First-principles data

Compound  Space group  Functional  Remark  Median energy of the optical transitions [eV]
orthorhombic SrYCuSeTe₂  Cmcm  r²SCAN  -  4.557
orthorhombic GaAl₅Sb₆  Pmm2  r²SCAN  -  3.853
Cu4ZnCdGe2S4Te4  P1  HSE  -  4.590
monoclinic NaSbSeS  P2/m  LAK  -  3.950
Lu4ZrTi3O14  R-3m  HSE  -  9.197
rhombohedral La₄Cu₄S₇O  R3m  evGW0@PBEsol  -  6.132
rhombohedral NiCdF₆  R3̄  GGA-PBEsol  doubtful: two programs disagree under PBEsol  3.483
M'-yttrium tantalate  P2/c  r²SCAN  -  9.241
trigonal LaAgSeSO₈  P3m1  r²SCAN  -  10.18
orthorhombic Rb₂Cs₂Au₈As₃P  C222  HSE  -  3.027
monoclinic CsRb₂Au₃Sb₂  C2/m  r2SCAN0  -  4.254
orthorhombic CsKS  Pnma  HSE  -  6.960